DFT results

optB88-vdW//rev-vdW-DF2 run on CH3CHCH2 adsorbed on CO-precovered Rh(111) with 9.9 CO per nm², 1.01 nm² cell (remark: the same calculation in rev-vdW-DF2 missed its lab check on clean surfaces) finished: adsorption energy ΔE_ads (exothermic negative) = -0.30 eV, weakening of adsorption relative to the clean surface (positive if weaker) = 0.96 eV
RPBE-D3//r2SCAN+rVV10 run on BF3/monoclinic HfO2(-111) adsorption system, bare surface, coverage 0.76 per nm², intact (remark: not checked against measurements) finished: adsorbate binding energy E_b (more negative = stronger binding) = -1.76 eV
ωB97M-V//r2SCAN+rVV10 run on InCp adsorbed on hydroxylated wurtzite ZnO(10-10), with 3.0 terminal OH, 3.0 bridging OH and 3.0 H2O per nm², coverage 0.75 per nm², intact (remark: not checked against measurements) finished: adsorbate binding energy E_b (more negative = stronger binding) = -0.55 eV
r2SCAN+rVV10//rev-vdW-DF2 run on Zn* on Mo(110) with 14.3 pre-adsorbed Zn* per nm², 1.12 nm² cell (remark: the same calculation in rev-vdW-DF2 missed its lab check on clean surfaces) finished: adsorption energy ΔE_ads (exothermic negative) = -1.08 eV, weakening of adsorption relative to the clean surface (positive if weaker) = 0.82 eV
rev-vdW-DF2 run on Ru(acac)3 adsorbed on Ru(0001) precovered with 12.6 Si per nm², 1.59 nm² cell, acac: acetylacetonate (remark: this method missed its lab check on clean surfaces; the surface itself rearranges; an adsorbed state may be short-lived; the layer has a lower arrangement that the search missed; the search may have missed a lower arrangement of the layer) finished: adsorption energy ΔE_ads (exothermic negative) = -0.87 eV
rev-vdW-DF2 run on NMe3 adsorbed on bare Cu(111), coverage 1.14 per nm², intact (remark: the same calculation in r2SCAN+rVV10 missed its lab check) finished: adsorbate binding energy E_b (more negative = stronger binding) = -0.82 eV
vdW-DF2 run on PH3/RuAl(110) adsorption system with a bare substrate, coverage 1.00 per nm², intact (remark: the same calculation in r2SCAN+rVV10 missed its lab check; at best metastable, as a reacted form is lower in r2SCAN+rVV10) finished: adsorbate binding energy E_b (more negative = stronger binding) = -1.18 eV
RPA+rSE@PBEsol//r2SCAN+rVV10 run on MoO2Cl2 adsorbed on bare monoclinic ZrO2(-111), coverage 0.75 per nm², intact (remark: not checked against measurements; at best metastable, as a reacted form is lower in r2SCAN+rVV10) finished: adsorbate binding energy E_b (more negative = stronger binding) = -3.13 eV
r2SCAN+rVV10 run on Mo(CO)6 on O-precovered Ir(111) (quarter monolayer, fcc hollows, 2×2 periodicity), coverage 0.98 per nm², intact (remark: not checked against measurements; partly dissociated, with a bond stretched by over 18%; at best metastable, as a reacted form is lower in r2SCAN+rVV10; a bond of the surface opens) finished: adsorbate binding energy E_b (more negative = stronger binding) = -1.97 eV
RPA+rSE@PBEsol//r2SCAN+rVV10 run on AlMe2Cl adsorbed on bare α-quartz SiO2(0001), closed by siloxane bridges, coverage 0.70 per nm², intact (remark: not checked against measurements; counts from the monomer, though the vapour can be largely dimers) finished: adsorbate binding energy E_b (more negative = stronger binding) = -0.55 eV
rev-vdW-DF2//r2SCAN+rVV10 run on 3-hexyne adsorbed on Si(100)-(2×1), with one H on each dimer atom, coverage 0.85 per nm², intact (remark: not checked against measurements; at best metastable, as a reacted form is lower in r2SCAN+rVV10) finished: adsorbate binding energy E_b (more negative = stronger binding) = -0.37 eV
optB88-vdW//rev-vdW-DF2 run on EtCpH adsorbed on Ni/Si-terminated NiSi(010) (axes b < a < c), EtCpH: 1-ethylcyclopentadiene (remark: the same calculation in rev-vdW-DF2 missed its lab check) finished: adsorption energy ΔE_ads (exothermic negative) = -2.38 eV, E_form using CH4 gas and H2 gas as references = 4.70 eV
optB88-vdW//rev-vdW-DF2 run on Si2H6 adsorbed on Si-terminated ZrSi2(021) (axes c < a < b) (remark: the same calculation in rev-vdW-DF2 missed its lab check; a pose with a barely broken bond is lower; some starts fell apart, so it may be short-lived) finished: adsorption energy ΔE_ads (exothermic negative) = -0.52 eV, E_form using SiH4 gas and H2 gas as references = -0.39 eV
RPBE//rev-vdW-DF2 run on SiHCl3 adsorbed on the Ni (111) facet (remark: the same calculation in rev-vdW-DF2 missed its lab check; some starts fell apart, so it may be short-lived) finished: adsorption energy ΔE_ads (exothermic negative) = 0.34 eV, ΔE_f (vs. HCl(g), SiH4(g), H2(g)) = -1.80 eV
vdW-DF2 run on dicobalt hexacarbonyl tert-butylacetylene adsorbed on bare Co(0001), coverage 0.68 per nm², intact (remark: the same calculation in r2SCAN+rVV10 missed its lab check) finished: adsorbate binding energy E_b (more negative = stronger binding) = -1.08 eV
RPBE-D3//r2SCAN+rVV10 run on InMe3 adsorbed on a free monolayer of WSe2, coverage 0.66 per nm², intact (remark: not checked against measurements) finished: adsorbate binding energy E_b (more negative = stronger binding) = -0.65 eV
HSE06-D3//r2SCAN+rVV10 run on SiCl4 adsorbed on AlN(10-10), with one OH on each top Al and one H on each top N, coverage 1.08 per nm², intact (remark: not checked against measurements; the surface is metastable, as it has a lower form; at best metastable, as a reacted form is lower in r2SCAN+rVV10) finished: adsorbate binding energy E_b (more negative = stronger binding) = -0.75 eV
r2SCAN+rVV10//rev-vdW-DF2 run on Co(EtCp)2 adsorbed on Si-terminated CoSi2(111) (remark: the same calculation in rev-vdW-DF2 missed its lab check) finished: adsorption energy ΔE_ads (exothermic negative) = -1.96 eV, E_f [reference phases: Co(s), CH4(g), H2(g)] = 14.35 eV
r2SCAN+rVV10 run on VCp2 adsorbed on hydroxylated α-Al2O3(0001), with 15.3 bridging OH per nm², coverage 0.73 per nm², intact (remark: not checked against measurements) finished: adsorbate binding energy E_b (more negative = stronger binding) = -0.78 eV
HSE06-D3//r2SCAN+rVV10 run on ClF3 on a β-Si3N4(0001) substrate with NH2 and NH areal densities of 6.0 and 6.0 nm⁻², respectively, coverage 0.67 per nm², intact (remark: not checked against measurements; at best metastable, as a reacted form is lower in r2SCAN+rVV10) finished: adsorbate binding energy E_b (more negative = stronger binding) = -0.99 eV
optB88-vdW//rev-vdW-DF2 run on WOF adsorbed on W(110) (remark: the same calculation in rev-vdW-DF2 missed its lab check) finished: adsorption energy ΔE_ads (exothermic negative) = -6.30 eV, ΔE_f [W(s), HF(g), H2O(g), H2(g) reference] = -2.51 eV
HSE06-D3//r2SCAN+rVV10 run on NEt3 adsorbed on Si0.5Ge0.5(100)-(2×1), with one H on each dimer atom, coverage 0.82 per nm², intact (remark: not checked against measurements; one random arrangement of the alloy) finished: adsorbate binding energy E_b (more negative = stronger binding) = -0.51 eV
optB88-vdW//rev-vdW-DF2 run on Al(N(CH3)2)2(iPr-amd) adsorbed on Al-terminated θ-CuAl2(001), iPr-amd: N,N'-diisopropylacetamidinate (remark: the same calculation in rev-vdW-DF2 missed its lab check) finished: adsorption energy ΔE_ads (exothermic negative) = -2.35 eV, ΔE_f [Al(s), CH4(g), NH3(g), H2(g) reference] = 5.97 eV
r2SCAN+rVV10 run on HF adsorbed on fluorinated bixbyite Y2O3(111) with 9.3 F per nm², coverage 0.52 per nm², intact (remark: not checked against measurements; one of several forms of this termination; at best metastable, as a reacted form is lower in r2SCAN+rVV10) finished: adsorbate binding energy E_b (more negative = stronger binding) = -0.89 eV
rev-vdW-DF2//r2SCAN+rVV10 run on PhSH adsorbed on hydroxylated anatase TiO2(001), with 4.7 terminal OH per nm², coverage 0.78 per nm², intact (remark: not checked against measurements; the real surface's reconstruction is left out) finished: adsorbate binding energy E_b (more negative = stronger binding) = -0.72 eV
r2SCAN+rVV10 run on O2 on C-type (bixbyite) In2O3(111) after fluorination to 3.4 bridging F per square nanometre, coverage 0.56 per nm², intact (remark: not checked against measurements) finished: adsorbate binding energy E_b (more negative = stronger binding) = -0.25 eV
rev-vdW-DF2//r2SCAN+rVV10 run on GaEt3 adsorbed on bare amorphous InGaZnO4, coverage 0.86 per nm², intact (remark: not checked against measurements; partly dissociated, with a bond stretched by over 18%; one small patch, and a learned potential made the glass; at best metastable, as a reacted form is lower in r2SCAN+rVV10) finished: adsorbate binding energy E_b (more negative = stronger binding) = -1.56 eV
RPBE//rev-vdW-DF2 run on H2 adsorbed on Si-terminated tetragonal MoSi2(112) precovered with 3.2 CH per nm², 1.24 nm² cell (remark: the same calculation in rev-vdW-DF2 missed its lab check on clean surfaces) finished: adsorption energy ΔE_ads (exothermic negative) = 0.02 eV, weakening of adsorption relative to the clean surface (positive if weaker) = 0.00 eV
r2SCAN+rVV10//rev-vdW-DF2 run on cyclo[CH(CH3)CH2CH2CH2CH2] adsorbed on Si-terminated PtSi(011) (axes b < a < c) (remark: the same calculation in rev-vdW-DF2 missed its lab check) finished: adsorption energy ΔE_ads (exothermic negative) = -0.57 eV, E_form using CH4 gas and H2 gas as references = 3.99 eV
rev-vdW-DF2//r2SCAN+rVV10 run on F2 adsorbed on fluorinated β-Ga2O3(010) with 2.9 terminal and 8.7 bridging F per nm², coverage 0.73 per nm², intact (remark: not checked against measurements; the surface is metastable, as it has a lower form; at best metastable, as a reacted form is lower in r2SCAN+rVV10) finished: adsorbate binding energy E_b (more negative = stronger binding) = -0.26 eV
r2SCAN+rVV10//rev-vdW-DF2 run on atomic I adsorbed on Al-terminated γ-TiAl(110) (remark: the same calculation in rev-vdW-DF2 missed its lab check; the slab's lower magnetic state isn't used) finished: adsorption energy ΔE_ads (exothermic negative) = -2.60 eV, E_form using HI gas and H2 gas as references = -1.51 eV
RPBE run on oxygen atom bound to the bare tantalum(110) surface, coverage 0.81 per nm² (remark: the same calculation in r2SCAN+rVV10 missed its lab check) finished: adsorbate binding energy E_b (more negative = stronger binding) = -7.58 eV, adsorption energy per half O2 molecule consumed, free O2 as reference = -4.68 eV